First-principles data

MoMnS4 (P-6m2) was studied in r2SCAN+rVV10, where its hole mass (in the ab plane) equals 0.89 m_e and its hole mass (along c) equals 0.52 m_e.

Within r2SCAN+rVV10, Bi4Rh2Ba3 (C2/m) is found to have a states at the Fermi level of 0.45 per eV per atom.

Rh3Ba2 (Fdd2) was studied in r²SCAN, where its computed band gap equals 0.00 eV.

Pu2F5 (C2/c) was studied in r²SCAN, where its electron density of states mass equals 43 m_e, its effective density of conduction states at 300 K equals 7.1e+21 per cm³, its distance to the next conduction band of its spin equals 0.00 eV, its hole density of states mass equals 39 m_e, its effective density of valence states at 300 K equals 6e+21 per cm³ and its distance to the next valence band of its spin equals 0.00 eV.

Within r²SCAN, AlSrTlF6 (Imma) is found to have a nearest neighbours (Al–F) of 1.78 Å, a nearest neighbours (Sr–F) of 2.36 Å and a nearest neighbours (Tl–F) of 2.74 Å.

IrSc6Sb2 (P-62m) was studied in r²SCAN, where its reflectance (450 nm) equals 36 %, its reflectance (550 nm) equals 36 %, its reflectance (633 nm) equals 43 % and its reflectance (650 nm) equals 45 %.

Within r2SCAN+rVV10, BiSr2 (I4/mmm) is found to have an interband ε2 (0.5 eV) of 2.5, an interband ε2 (0.75 eV) of 2.7, an interband ε2 (1 eV) of 3.0, an interband ε2 (1.25 eV) of 3.5, an interband ε2 (1.5 eV) of 4.6 and an interband ε2 (2 eV) of 4.7.

Zn2La3Si2 (Immm) was studied in r²SCAN (remark: metallic, and in good metals electrons carry most of the heat), where its bulk over shear modulus equals 1.57, its longitudinal sound speed equals 4.61 km/s, its transverse sound speed equals 2.71 km/s, its mean sound speed equals 3.00 km/s, its Debye temperature equals 305 K and its minimum lattice thermal conductivity equals 0.65 W/(m K).

Fe7Mn2 (P-3m1) was studied in r²SCAN, where its plasma frequency equals 5.48 eV, its rms Fermi velocity equals 4.24 ×10⁵ m/s, its resistivity times mean free path equals 10.4 ×10⁻¹⁶ Ω m², its lowest plasma frequency equals 5.39 eV, its highest plasma frequency equals 5.64 eV and its resistivity times mean free path along best axis equals 10.2 ×10⁻¹⁶ Ω m².

Within r²SCAN, PdAgZnGa (F-43m) is found to have a nearest neighbours (Ag–Zn) of 2.69 Å, a nearest neighbours (Pd–Ga) of 2.69 Å and a nearest neighbours (Pd–Zn) of 2.69 Å.

Within r2SCAN+rVV10, C13H12HgN8 (P-1) is found to have an electrons per atom (filled shells, H 1s) of 0.7 and a band centre from the valence band top (filled shells, H 1s) of -5.99 eV.

Zr4SnSiC2 (P-6m2) was studied in r²SCAN, where its formation energy equals -0.86 eV/atom.